First-principles data

HSE06 on r²SCAN geometries run on a-InGaZnO₄ (cooling rate 270 K/ps), O atom (neighbours Zn at 1.98 Å (which has 4 O), Zn at 2.11 Å (3 O), In at 2.13 Å (6 O), In at 2.16 Å (5 O); 2.82 Å from the defect) at an O vacancy (charge 0; the missing O was bonded to 2 In and 1 Zn; nearest metals Zn at 1.7 Å, In at 1.8 Å, In at 2.3 Å, Ga at 3.2 Å and Ga at 3.2 Å) (remark: such values missed their lab check; a learned potential made the glass) finished: C_Q (e²qQ/h) of ¹⁷O = 3.28 MHz, quadrupole asymmetry parameter η = 0.77